Calculated properties

Within r²SCAN+rVV10, a surface O atom (bonded to Ga and In, and to Al of the adsorbate; 0.4 Å below the adsorbate-free surface's top heavy atom; one of 2 alike) beside the adsorbed product of the step O-H* + O-AlMe2* → (O)2AlMe* + CH4 (earlier: AlMe3 monomer binds at O-H and loses Me as CH4) on amorphous InGaZnO4 with 6.9 OH per nm² (coverage 0.86 per nm²) (remark: one small patch, and a learned potential made the glass; the surface is metastable, as it has a lower form; the product may have lower forms) is found to have an O-Ga bond distance of 1.89 Å, an O-In bond distance of 2.06 Å and a substrate–adsorbate bond distance d(O–Al) of 1.83 Å.